Computed values

When orthorhombic Fe7Ti (space group No. 47) is calculated with r2SCAN meta-GGA, the largest atomic magnetic moment is 2.80 μ_B, the J_s is 1.92 T and the absolute value of the spin polarization at E_F is 50 %.
When Li7TaO6 (space group R3) is calculated with at 0 K, r2SCAN, the largest linear electro-optic coefficient at constant strain is 0.97 pm/V, the maximum clamped n³r/ε (ε along the applied field) is 0.48 pm/V and the clamped (n³r)_max is 5.6 pm/V.
When orthorhombic SnZnHf5Sb2 (110) (space group No. 63) is calculated with r2SCAN meta-GGA, the surface energy σ is 1.37 J m⁻².
We ran r2SCANh on monoclinic W2BaO6 (space group No. 12) and found that its calculated minimum vertical gap between the valence and conduction bands is 2.41 eV, its calculated band gap with SOC is 2.32 eV, its density is 7.37 g/cc and its energy relative to competing phases is 60 meV/atom.
We ran Meep, on r2SCAN+U with the gap of HSE06 on monoclinic Sc2Cu2CaO6 (space group No. 12) and found that its extinction ratio of the wire grid at 193 nm is 21.7 dB and its wire-grid polarizer transmittance at 193 nm is 31 %.
We ran r2SCAN meta-GGA on orthorhombic ZrCuKSe3 (space group No. 63) and found that its atomic volume is 24.3 Å³/atom.
When SrCoF5 (space group P21/c) is calculated with r2SCAN meta-GGA, the net magnetic moment μ is 0.00 μ_B/atom.
When rhombohedral Sr2SeS (space group No. 166) is calculated with r2SCAN meta-GGA, the formation energy from the elements is -2.41 eV per atom.